formula; case; functional; nearest Cu neighbor distance of the Ga solute [Å]; Bader charge of the Ga solute [e]; Voronoi atomic volume of segregated Ga [Å^3]
Ga at the Σ5 (310)[001] symmetric tilt grain boundary in fcc Cu; most stable site, one solute atom per 0.81 nm²; r2SCAN; 2.31; 0.23; 12.4